{"formula": "SrNi2P4", "sg": "No. 70", "case": "(001)-oriented surface, outermost layer half a plane of Sr, subsurface 2 P", "xc": "r2SCAN", "out-of-plane displacement of outer strontium atoms (positive away from the slab centre) [Å]": -0.57}